H-terminated diamond(100)-(2×1), one H per dimer atom, etch step (*C)2(*CH)CH + HCl(g) → (*C)2(*CH)CCl + H2(g) (HCl replacing H), 1.01 nm² slab model by r2SCAN+rVV10 (remark: this method missed its lab check on barriers) -> activation energy from the adsorbed state 3.21 eV, TS energy relative to isolated reactants 3.06 eV, backward activation energy E_a,b (adsorbed products as reference) 2.53 eV, max(E_later − E_earlier) over all pairs of states on the reaction pathway, desorption included 3.21 eV
bare Si(111), with adatoms and rest atoms (2×2), reacted HCl (split into Cl (on Si) and H (on Si)), coverage 0.65 per nm² by r2SCAN on r2SCAN+rVV10 geometries (remark: the real surface's full reconstruction is left out; other products may be lower) -> ΔE_vac (adsorbate-covered minus adsorbate-free surface) 0.11 eV
monoclinic hafnia in P21/c, No. 14, defect pair of a Sc atom occupying a Hf lattice site and a Si atom occupying a Hf lattice site, charge -2, spin 1/2, about C1 symmetry, nucleus: O with 3 Hf at 2.06 to 2.15 Å, 2.78 Å from the atom with the most spin by r2SCAN on HSE06 geometries -> nuclear quadrupole coupling constant of ¹⁷O -0.86 MHz, ∫(ρ↑ − ρ↓) dV over the atom's Voronoi cell 0.034 electrons
[PtCl2(OH)2]2- (solvent: water), square planar, S = 0 by ωB97M-V/SMD//B3LYP-D4 with no outer waters -> E_HOMO -7.981 eV, LUMO energy (may be a diffuse state) 0.973 eV, continuum solvation energy -823.6 kJ mol⁻¹, molecular dipole moment referenced to the center of mass 2.25 D
Mg_3 cluster on the clean RuO2(110) surface, most stable structure located, not reacted with the substrate by RPBE (remark: the same calculation in r2SCAN+rVV10 missed its lab check; rests on an intact structure that is metastable against reacting with the surface; the slab's magnetism may be an artefact) -> energy per atom to break the cluster up completely into isolated adatoms on the surface -0.06 eV, single-atom removal energy, referenced to an isolated adatom on the surface -0.27 eV, energy per atom relative to the bulk metal -1.13 eV, per-atom atomization energy of the supported cluster, to free atoms and the bare surface 2.46 eV
In-Ga-Zn oxide (amorphous, 1:4:1 metal atomic ratio), O atom (bonded to 2 Ga and 1 Zn at 1.82 to 1.98 Å) (the lower in coupling of 2 such), defect-free, melt-quenched sample 3 by HSE06 on r2SCAN geometries (remark: such values missed their lab check; a learned potential made the glass) -> C_Q(¹⁷O) 5.55 MHz
a single Os adatom on monolayer 1T-PtSe2 by rev-vdW-DF2 (remark: the same calculation in r2SCAN+rVV10 missed its lab check on metal adatoms; the adatom is metastable, as it's lower once it enters or rearranges the surface; functionals disagree on its spin) -> energy of adsorption from the free atom (negative for stable adsorption) -3.768 eV
cubic Sc2O3 in Ia-3, interstitial Ag, with the pure elements as reservoirs by r2SCAN with HSE06 band edges (remark: a lower state may be missing; not checked against measurements) -> energy of defect formation with the Fermi level at the gap centre 4.47 eV, q minimizing the formation energy E_f(q) at E_F = E_g/2 above the VBM 1 e